AM05 run on Ti₄Pt₄In₂BiSb (#82) finished: energy of mixing from Ti2Pt2InSb and Ti2Pt2InBi in the I-42d structure = 0.754 meV/atom
DFT (PBEsol) run on Ca₃SeC₃ (#65), uniaxial strain ε = +1.5% along [010] finished: energy relative to the unstrained cell = 2.187 meV/atom, uniaxial stress, positive in tension = 2.323 GPa
SCAN run on La2ScSnN (P4/mmm), on the lattice of La2YSnN finished: computed band gap = 0.00 eV
DFT (PBEsol) run on CaHfAu₂ (#123) finished: lowest optical phonon at the zone centre (negative if imaginary) = 66.15 cm⁻¹
r2SCAN+D3(BJ) run on hexagonal GaTe (#194), uniaxial strain ε = +1.2% along [11̄00] finished: lattice constant a = 4.102 Å, lattice constant c = 16.96 Å, density = 5.340 g/cm³, mean distance to the nearest neighbour = 2.546 Å, shortest distance from Te to its first shell of neighbours = 2.666 Å, longest distance from Te to its first shell of neighbours = 2.675 Å [observed: unstrained GaTe (GaS type, P63/mmc): a = 4.06, c = 16.96 Å; unstrained GaTe (monoclinic, C2/m): density 5.44 g/cm³]
mBEEF run on Zr₄CoNi (#97) finished: density of states within about 0.4 eV of the Fermi level = 1.118 states/eV per atom
PBE0-1/3 run on Li2NiO2 (P-3m1) finished: largest spin moment on one atom = 1.763 μB
DFT (r2SCAN) run on EuMnSbF (Pmmn), at 1.5 GPa finished: lowest optical phonon at the zone centre (negative if imaginary) = 73.37 cm⁻¹